Simulation summary

crystal & symmetry & theory & volume [Å³/atom] \\
\hline
NiCuFrF6 & Imma & r2SCAN+U & 14.9 \\
PuTl2NaCl6 & P2_1/c & r2SCAN+rVV10 & 28.7 \\
TiZnBi2O6 & Amm2 & r2SCAN & 13.9 \\
HgCs2GeTe4 & I-42m & r2SCAN+rVV10 & 37.8 \\
Be2PbRb2F8 & R-3m & r2SCAN & 14.4 \\
LuTl2KF6 & I4/m & r2SCAN & 19.0 \\
NbScB4 & P6/mmm & r2SCAN & 9.5 \\
CuNbGe2 & P4/nmm & r2SCAN & 15.2 \\
SnRu4Sc5 & P4/mmm & r2SCAN & 17.5 \\
Pt8Ni & I4/mmm & r2SCAN & 15.1 \\
Ru5Zr2MgSi2 & P4/mbm & r2SCAN & 15.3 \\
YCaRbBr6 & P-31c & r2SCAN+rVV10 & 37.3 \\